LuRbO2 in R-3m, neutral hydrogen interstitial, calculated in a cell of 28 atoms / DFT-r2SCAN / maximum host-atom displacement Δr_max: 0.204 angstrom
PtNiAl3 in Cm, neutral N interstitial, under -0.5% of biaxial strain in the (11-20) plane, 30-atom cell / DFT-PBEsol / maximum host-atom displacement Δr_max: 0.299 angstrom
PtHg4 in Im-3m, neutral H interstitial, 25-atom cell / DFT-PBE / maximum host-atom displacement Δr_max: 0.234 angstrom
ordered MgTe0.25Se0.75 in P-43m, neutral interstitial magnesium, calculated in a cell of 32 atoms / DFT-r2SCAN / maximum host-atom displacement Δr_max: 0.825 angstrom